First-principles data

H(O) in cubic antiperovskite Ba₃SnO (1 of 8 replaced) was studied in B3LYP, where its net spin moment of the cell equals 3 μB and its largest spin moment on one atom equals 0.161 μB.